| Compound | Space group | Case | Method | Remark | Result |
|---|---|---|---|---|---|
| NaNpCO5 (100) | Pmn2_1, #31 | 4.9 Å film | HSEsol | doubtful: it includes the strain energy of another functional's geometry | E_surf 0.73 J/m² |
| ordered HfS1.5Te0.5 | Pm, #6 | two-dimensional structure, 1 layer | rev-vdW-DF2 | - | mean density of states in a window of roughly ±0.2 eV centred on E_F 0.113 states/eV per atom |